Simulation summary

Si hopping along O-Si⁴⁺-O at a Si(110)/SiO2 interface, model B (around 20: Si-O-Si 138° and 142°) by HSE => formation energy E_f relative to the atom in bulk crystalline Si 7.49 eV
O adsorbed on monolayer Ru on Rh(111) under +0.7% strain by HSE06 (VASP, free layers: 2, k points: 12, layers: 6) => differential O adsorption energy from 1/2 to 1 ML -1.78 eV